Calculated properties

ωB97M-V/SMD//B3LYP-D4 with no outer waters gives aqueous [Al(H3SiO4)(H2O)5]²⁺ (octahedral, singlet, ligand bound by 1 O, protonated at O ×3; ligand, in any protonation state: silicate) a Wiberg bond order from Al to the ligand's O of 0.53, a lowest Wiberg bond order from Al to water of 0.35 and a highest Wiberg bond order from Al to water of 0.36.